{"compound": "YZr2RhPt2Zn3", "space_group": "Amm2, #38", "method": "DFT-r2SCAN", "interband ε2 (0.5 eV)": 89, "interband ε2 (0.75 eV)": 49, "interband ε2 (1 eV)": 37, "interband ε2 (1.25 eV)": 21, "interband ε2 (1.5 eV)": 17, "interband ε2 (2 eV)": 18}
{"compound": "Ba4AsI2Cl", "space_group": "P2/m, #10", "method": "r2SCAN+rVV10", "interband ε2 (0.5 eV)": 13, "interband ε2 (0.75 eV)": 6.7, "interband ε2 (1 eV)": 2.6, "interband ε2 (1.25 eV)": 1.4, "interband ε2 (1.5 eV)": 0.87, "interband ε2 (2 eV)": 0.69}
{"compound": "Ag6AuGa", "space_group": "P4/mmm, #123", "method": "DFT-r2SCAN", "interband ε2 (0.5 eV)": 151, "interband ε2 (0.75 eV)": 65, "interband ε2 (1 eV)": 31, "interband ε2 (1.25 eV)": 20, "interband ε2 (1.5 eV)": 14, "interband ε2 (2 eV)": 6.7}
{"compound": "BaCu2Bi2", "space_group": "P4/nmm, #129", "method": "r2SCAN+rVV10", "interband ε2 (3 eV)": 14, "interband ε2 (5 eV)": 7.5}
{"compound": "Mg2Pd4Al3", "space_group": "C2/m", "method": "DFT-r2SCAN", "interband ε2 (0.5 eV)": 71, "interband ε2 (0.75 eV)": 40, "interband ε2 (1 eV)": 25, "interband ε2 (1.25 eV)": 20, "interband ε2 (1.5 eV)": 13, "interband ε2 (2 eV)": 7.0}
{"compound": "Ca3Pd2Ga9", "space_group": "Immm, #71", "method": "DFT-r2SCAN", "interband ε2 (0.5 eV)": 39, "interband ε2 (0.75 eV)": 31, "interband ε2 (1 eV)": 34, "interband ε2 (1.25 eV)": 32, "interband ε2 (1.5 eV)": 33, "interband ε2 (2 eV)": 28}
{"compound": "Zn3Ga2Sn", "space_group": "C2/m", "method": "DFT-r2SCAN", "interband ε2 (0.5 eV)": 195, "interband ε2 (0.75 eV)": 115, "interband ε2 (1 eV)": 73, "interband ε2 (1.25 eV)": 50, "interband ε2 (1.5 eV)": 42, "interband ε2 (2 eV)": 26}
{"compound": "LaScSb", "space_group": "P4/nmm, #129", "method": "r2SCAN+rVV10", "interband ε2 (0.5 eV)": 33, "interband ε2 (0.75 eV)": 24, "interband ε2 (1 eV)": 18, "interband ε2 (1.25 eV)": 14, "interband ε2 (1.5 eV)": 13, "interband ε2 (2 eV)": 11}
{"compound": "Ca4SbTe3", "space_group": "Pm-3m, #221", "method": "r2SCAN+rVV10", "interband ε2 (3 eV)": 2.8, "interband ε2 (5 eV)": 9.1}
{"compound": "Ca7Pt2Ag2", "space_group": "Imm2, #44", "method": "DFT-r2SCAN", "interband ε2 (0.5 eV)": 58, "interband ε2 (0.75 eV)": 39, "interband ε2 (1 eV)": 32, "interband ε2 (1.25 eV)": 29, "interband ε2 (1.5 eV)": 22, "interband ε2 (2 eV)": 7.3}
{"compound": "SrSb", "space_group": "P-62m", "method": "r2SCAN+rVV10", "interband ε2 (3 eV)": 5.4, "interband ε2 (5 eV)": 9.1}
{"compound": "LaPd3Au2", "space_group": "P6/mmm, #191", "method": "DFT-r2SCAN", "interband ε2 (0.5 eV)": 29, "interband ε2 (0.75 eV)": 27, "interband ε2 (1 eV)": 28, "interband ε2 (1.25 eV)": 32, "interband ε2 (1.5 eV)": 31, "interband ε2 (2 eV)": 20}